{"formula": "trigonal Sr2TeI2", "sg": "P-3m1, No. 164", "case": "-1% biaxial strain parallel to (0001)", "xc": "HSE06+D3", "volume [Å³/atom]": 42.7}
{"formula": "tetragonal La3Ga2", "sg": "I4/mmm, No. 139", "case": "+1.5% biaxial strain parallel to (001)", "xc": "r2SCAN+SOC", "volume [Å³/atom]": 28.6}